Ru on Al's site in Ru2Al3 (I4/mmm) (the 4e Al site) was studied in r2SCAN + dilute-defect thermodynamics (remark: not checked against measurements; it's magnetic in only some functionals), where its effective energy of formation of the defect at low temperature, stoichiometric crystal equals 2.01 eV.